Formula & Space group & Method & Volume [Å³ per atom] \\
\hline
tetragonal PbCdS$_2$ & P4/mmm & r2SCAN+SOC & 23.4 \\